First-principles data

| formula | system | method | remark | result |
|---|---|---|---|---|
| oxygen vacancy near the a-La2O3/a-HfO2 interface | 4.1 Å into the amorphous HfO2 from interface 2, at a site bonded to 3 Hf | r²SCAN | one site in one model; a nearby site is lower; a lower state of another sort isn't counted; a lower structure may be missing; the same calculation in HSE06 missed its lab check | thermodynamic transition level ε(+2/+1) relative to the valence band maximum of amorphous La2O3 2.17 eV |
| O_i point defect near the interface of a-La2O3 on a-SiO2 | 2.7 Å into the amorphous La2O3 from interface 1, bonded to 2 La + 1 O at charge 0, bonded to 3 La + 1 Si at charge -2 | TASK | one site in one model; a metastable level in HSE06; the same calculation in HSE06 missed its lab check | thermodynamic transition level ε(0/-1) relative to the valence band maximum of amorphous La2O3 1.15 eV |